Simulation summary

compound	symmetry	case	theory	remark	result
cyclo[CH(SiH2)CHCHCHCH]* on Si-terminated IrSi(011) (lattice axes b < a < c)	-	-	RPBE//rev-vdW-DF2	the same calculation in rev-vdW-DF2 missed its lab check	E_form (ref. SiH4(g), CH4(g), H2(g)) 5.45 eV
Si2N2O	Cmc21	oxygen divacancy (V_O–V_O), charge -1, spin 1/2, about Cs symmetry, nucleus: Si with 1 O at 1.64 Å and 3 N at 1.72 to 1.74 Å, 3.07 Å from the atom with the most spin, mean of 2 alike	r2SCAN on HSE06 geometries	-	local spin population from Voronoi analysis 0.002 electrons
C in place of one Al atom in the top plane of the Al-terminated Al3Ti(110) surface	-	C relaxes off the site	BEEF-vdW on rescaled rev-vdW-DF2 geometries	the same calculation in rev-vdW-DF2 missed its lab check on pure metals	substitution energy of C for Al (C referenced to gas-phase CH4 minus 2 H2, Al to solid Al) 3.09 eV; energy of segregation from the corresponding site 5.4 Å deep to this site (negative if favorable) -0.60 eV
clean m-HfO2(001)	-	etch step Br2(g) → Br (on 1 Hf and 1 O) + Br (on 2 Hf) (Br2 breaking its Br-Br bond), surface unit cell of 1.06 nm²	ωB97M-V//r2SCAN+rVV10	not checked against measurements; a higher saddle may lie on the way; the saddle covers only a later part of the step; the surface is metastable, as it has a lower form	forward activation barrier starting from the adsorbed reactant 0.10 eV; transition-state energy relative to the separated reactants -1.07 eV
6-atom Sn cluster on α-cristobalite SiO2(101) with 4.9 F per 100 Å²	-	putative global minimum, unreacted with the surface	rev-vdW-DF2	the same calculation in r2SCAN+rVV10 missed its lab check	Eb/n relative to isolated adatoms (positive = attractive) 2.47 eV; adatom detachment energy (one atom, final state an isolated adatom) 3.34 eV; energy cost of dividing into two surface-bound clusters with 4 and 2 atoms 3.91 eV; energy cost of dividing into two surface-bound clusters with 3 and 3 atoms 4.40 eV
3C-SiC	F-43m	Cl on C's site, 3C polytype, charge +2, spin 1/2, about Td symmetry, nucleus: C with 4 Si at 1.88 to 1.89 Å, 5.25 Å from the atom with the most spin, mean of 4 alike	HSE06	the cell is far too small for this state	¹³C isotropic hyperfine parameter a_iso 11.3 MHz; anisotropic ¹³C HFC A_aniso (A∥ = A_iso + 2A_aniso) 0.02 MHz; local spin population from Voronoi analysis 0.002 electrons; s contribution to the site's PAW-sphere spin magnetisation 0.002 electrons
the reaction cyclo[CH2CH2CH2CH2CH2CH]* → cyclo[CH2CH2CH2CH2CHCH]* + H* on Al-terminated γ-TiAl(110)	-	-	rev-vdW-DF2	this method missed its lab check	activation energy from the adsorbed reactant 1.04 eV
isolated system of one neutral beryllium atom and one neutral rhodium atom	-	lowest potential curve found, separated-atom asymptote set to zero	scalar-relativistic ωB97M-V	not checked against measurements	pair interaction energy at an interatomic distance of 1.5 Å -0.366 eV; pair interaction energy at an interatomic distance of 1.6 Å -1.473 eV
MgCl2 (10-14) surface	-	reaction Mg* + 2 Cl* + H2O(g) → Mg vacancy + MgCl(OH)(g) + HCl(g) at a top Mg atom (originally bonded to 5 Cl), surface unit cell of 1.56 nm²	ωB97M-V//r2SCAN+rVV10	r2SCAN+rVV10 missed its lab check on which materials etch	ΔE_overall per atom removed 4.23 eV
polar orthorhombic (Pca21) ZrO2 with Y on 12.5% of the cation sites and Ta on 12.5% of the cation sites	-	stress-free, one quasi-random Zr24Y4Ta4O64 cell	r²SCAN	-	average clamped static dielectric constant 27.3; static relative permittivity εr along the long axis a at constant strain 22.5; static dielectric tensor component ε22 at constant strain 29.7; static dielectric constant parallel to the polarization axis c at constant strain 29.7
NiAl	Pm-3m	free-standing 0.74 nm thick (111) film, ordered array of 7.1 hydrogen adatoms per nm² on the upper face of 9 atomic layers ending in aluminum on both sides	RPBE on rescaled r2SCAN geometries	not checked against measurements	energy of adsorption per hydrogen atom from 1/2 H2, negative when bound, neglecting zero-point vibrations -0.22 eV
dissociation of adsorbed CO into adsorbed C and O atoms on the Co/Si-terminated CoSi(100) surface	-	-	harmonic transition-state theory on RPBE//rev-vdW-DF2	the surface itself rearranges	log10 of the reverse rate constant in s⁻¹ at 300 °C, per site at unit coverages 4.7
reaction of the F⁻ anion with the silicon nitride model compound SiH(OH)2-NHSiH3 to break the Si–N bond under aqueous conditions	-	associative attack at 1 molar etchant, with 3 more water molecules included explicitly	ωB97M-V/SMD//B3LYP-D4	this method missed its lab check	reactant complex (RC) electronic energy relative to infinitely separated reactants -60.0 kJ mol⁻¹; electronic energy of transition state 1 (silicon–fluorine bond formation) referenced to the infinitely separated reactants -37.8 kJ mol⁻¹; electronic energy of adduct IM1 with respect to the separated reactants -54.8 kJ mol⁻¹; second-step (H transfer) transition-state electronic energy relative to the reactants at infinite separation -11.1 kJ mol⁻¹; ΔEel(separated reactants → adduct IM2) -23.4 kJ mol⁻¹; electronic energy of the third transition state (Si–N bond breaking with hydrogen transfer) with respect to the isolated reactants -12.5 kJ mol⁻¹
Co	Fm-3m	free-standing 1 nm thick (111) film, 5 atomic layers, 300 K, current along [1-21]	GGA-PBEsol	not checked against measurements; a lower magnetic state may have been missed	Sharvin conductance per unit width with EF shifted by -0.2 eV 14.7 G₀/nm; Sharvin conductance per unit width with EF shifted by -0.1 eV 15.1 G₀/nm; Sharvin conductance per unit width with EF shifted by +0.1 eV 17.0 G₀/nm; Sharvin conductance per unit width with EF shifted by +0.2 eV 16.6 G₀/nm
CH3CCH adsorbed on Rh(211)	-	-	detailed balance with unit sticking on r2SCAN+rVV10//rev-vdW-DF2	the same calculation in rev-vdW-DF2 missed its lab check on binding energies; the slab's lower magnetic state isn't used	base-10 logarithm of the desorption rate constant in s⁻¹ at 200 °C -18.8; base-10 logarithm of the desorption rate constant in s⁻¹ at 300 °C -12.5; base-10 logarithm of the desorption rate constant in s⁻¹ at 400 °C -8.0
bond scission of adsorbed SiSiSi that gives Si2* and Si* on ruthenium (10-15)	-	-	harmonic transition-state theory on RPBE//rev-vdW-DF2	an adsorbate's atoms are at most weakly bonded to each other; the barrier may be too low, as DFT didn't follow the whole path	log10 k_fwd (s⁻¹) at 200 °C 1.8; log10 k_fwd (s⁻¹) at 300 °C 3.7; log10 k_fwd (s⁻¹) at 400 °C 5.0; log10 of the reverse rate constant in s⁻¹ at 300 °C, per site at unit coverages 2.2